## 9R-BaRuO$_3$ in R$\bar{3}$m, rhombohedral, Rb$_\text{Ba}$ (site 1 of 2), 11.1% Rb doping
HSE results
near-Fermi-level density of states (DOS, window half-width ≈ 0.4 eV): 0.342 states/eV per atom

## HfTiZn$_2$ in Fm$\bar{3}$m, cubic, Au$_\text{Zn}$, substituted fraction x = 1/16
r²SCAN results
near-Fermi-level density of states (DOS, window half-width ≈ 0.4 eV): 0.618 states/eV per atom

## MgPd$_7$As$_2$Te$_2$ in I4/mmm, tetragonal, Se$_\text{Te}$, substituted fraction x = 1/4
HSE results
near-Fermi-level density of states (DOS, window half-width ≈ 0.4 eV): 0.325 states/eV per atom

## TaW$_2$MoP$_4$ in P$\bar{6}$m2, hexagonal, S$_\text{P}$ (next to 3 Ta and 3 W), substituted fraction x = 1/16
r2SCAN+SOC results
near-Fermi-level density of states (DOS, window half-width ≈ 0.4 eV): 0.397 states/eV per atom

## Pd$_2$B in Pnnm, orthorhombic
OFR2 results
near-Fermi-level density of states (DOS, window half-width ≈ 0.4 eV): 0.265 states/eV per atom

## Pt$_2$Pd$_7$ in P$\bar{3}$1m, trigonal
HLE17 results
near-Fermi-level density of states (DOS, window half-width ≈ 0.4 eV): 1.765 states/eV per atom

## LaAg2Al2 in I4/mmm
r2SCAN+SOC results
near-Fermi-level density of states (DOS, window half-width ≈ 0.4 eV): 0.570 states/eV per atom

## CuTi$_4$InSe$_8$ in I$\bar{4}$m2, tetragonal
GGA-PBEsol results
near-Fermi-level density of states (DOS, window half-width ≈ 0.4 eV): 0.600 states/eV per atom
spin polarization near E$_F$: 26.69 %
maximum atom-resolved spin moment: 0.415 μB

## TaNb$_4$Ga$_3$ in I4/mcm, tetragonal
GAM results
near-Fermi-level density of states (DOS, window half-width ≈ 0.4 eV): 0.687 states/eV per atom

## Y$_6$Sb$_2$AsTe$_3$ in P$\bar{1}$, triclinic, neutral v$_\text{Te}$ (site 2 of 2), 36-site supercell
GGA-PBEsol results
near-Fermi-level density of states (DOS, window half-width ≈ 0.4 eV): 0.391 states/eV per atom

## Co$_2$AuSn in Pmmm, orthorhombic, In$_\text{Au}$, 25% In-doped, +1% (100) epitaxial strain ({110} in tetragonal indexing)
HISS results
remark: doubtful: it relaxed to a cell whose proportions differ from the given one's by over 8%
near-Fermi-level density of states (DOS, window half-width ≈ 0.4 eV): 0.262 states/eV per atom
spin polarization near E$_F$: -18.10 %
net spin magnetization integrated over the cell: 15.1 μB
maximum atom-resolved spin moment: 1.967 μB

## Sr$_2$Pt$_4$CuAl$_3$ in P$\bar{4}$m2, tetragonal, Ga$_\text{Al}$ (4-fold site), substituted fraction x = 1/12
GGA-PBEsol results
near-Fermi-level density of states (DOS, window half-width ≈ 0.4 eV): 0.451 states/eV per atom

## Zr$_6$Ti$_{12}$O in R$\bar{3}$m, rhombohedral
HISS results
near-Fermi-level density of states (DOS, window half-width ≈ 0.4 eV): 0.632 states/eV per atom

## LaRuIn5 in P4/mmm, neutral La vacancy, 28-atom cell
r2SCAN-L results
near-Fermi-level density of states (DOS, window half-width ≈ 0.4 eV): 0.555 states/eV per atom

## Mg$_6$GaSn in P4/mmm, tetragonal, neutral Ga$_\text{Mg}$ (next to 4 Ga and 8 Mg), 32-site supercell
GGA-PBEsol results
near-Fermi-level density of states (DOS, window half-width ≈ 0.4 eV): 0.379 states/eV per atom

## SrPd$_2$ZnGa in I$\bar{4}$m2, tetragonal, neutral O$_\text{i}$, 25-site supercell
HSE results
near-Fermi-level density of states (DOS, window half-width ≈ 0.4 eV): 0.326 states/eV per atom

## GeBi$_2$Se$_4$ in R$\bar{3}$m, rhombohedral, with +0.8% equibiaxial strain parallel to (0001) in the ordered crystal's frame
BEEF-vdW results
near-Fermi-level density of states (DOS, window half-width ≈ 0.4 eV): 0.464 states/eV per atom

## SrAg$_8$Ga$_4$ in C2/m, monoclinic, neutral v$_\text{Ga}$, 26-site supercell
MS1 results
near-Fermi-level density of states (DOS, window half-width ≈ 0.4 eV): 0.328 states/eV per atom

## Sn$_5$Ge$_3$Si$_4$ in Pm, monoclinic
HISS results
near-Fermi-level density of states (DOS, window half-width ≈ 0.4 eV): 0.023 states/eV per atom

## Ir$_3$Zn$_2$ in R$\bar{3}$m, rhombohedral, Au$_\text{Zn}$, substituted fraction x = 1/14
r2SCAN+SOC results
near-Fermi-level density of states (DOS, window half-width ≈ 0.4 eV): 0.646 states/eV per atom

## LaY$_3$AgAu in I4/mmm, tetragonal
DFT-LDA results
near-Fermi-level density of states (DOS, window half-width ≈ 0.4 eV): 1.068 states/eV per atom

## Fe5Al8 in I-43m, Mo substituting for Al (12-fold site), 1 in 16
HSE results
near-Fermi-level density of states (DOS, window half-width ≈ 0.4 eV): 0.290 states/eV per atom
spin polarization near E$_F$: -23.36 %
maximum atom-resolved spin moment: 2.730 μB

## SrRh$_6$GeAs$_3$ in P$\bar{6}$m2, hexagonal, Sb$_\text{As}$, substituted fraction x = 1/9
HSE results
near-Fermi-level density of states (DOS, window half-width ≈ 0.4 eV): 0.343 states/eV per atom

## TaSn$_2$ in P3$_2$12, trigonal
HSE results
near-Fermi-level density of states (DOS, window half-width ≈ 0.4 eV): 0.349 states/eV per atom

## ZrPd$_3$Ge$_3$Si in Pm, monoclinic, neutral v$_\text{Ge}$ (next to 4 Ge, 5 Pd and 1 Zr), 32-site supercell
HSE results
near-Fermi-level density of states (DOS, window half-width ≈ 0.4 eV): 0.397 states/eV per atom

## Pt$_3$Ge$_4$ in C2/m, monoclinic
r²SCAN results
near-Fermi-level density of states (DOS, window half-width ≈ 0.4 eV): 0.305 states/eV per atom

## Pt$_3$Pd$_3$Ge$_2$Si in P3, trigonal, neutral Si$_\text{Ge}$ (3-fold site), 27-site supercell
optB88-vdW results
near-Fermi-level density of states (DOS, window half-width ≈ 0.4 eV): 0.204 states/eV per atom

## FeCo$_3$Ga$_4$ in P4/mmm, tetragonal
r2SCAN+SOC results
near-Fermi-level density of states (DOS, window half-width ≈ 0.4 eV): 0.517 states/eV per atom
maximum atom-resolved spin moment: 2.621 μB
maximum absolute m$_{orb}$ over all atomic sites: 0.067 μB

## Pt$_2$Ag in P3, trigonal
HSEsol results
near-Fermi-level density of states (DOS, window half-width ≈ 0.4 eV): 0.539 states/eV per atom

## La$_5$Ni$_5$Cu$_2$ in C2/m, monoclinic, Sr$_\text{La}$ (11-fold site), substituted fraction x = 1/15
r2SCAN+SOC results
near-Fermi-level density of states (DOS, window half-width ≈ 0.4 eV): 0.658 states/eV per atom

## NiGa5 in I4/mcm, Co substituting for Ni, 1 in 4
vdW-DF3-opt2 results
remark: doubtful
near-Fermi-level density of states (DOS, window half-width ≈ 0.4 eV): 0.321 states/eV per atom

## MgRu2Ge2 in I4/mmm, Li substituting for Mg, 1 in 5
r2SCAN+rVV10 results
near-Fermi-level density of states (DOS, window half-width ≈ 0.4 eV): 0.446 states/eV per atom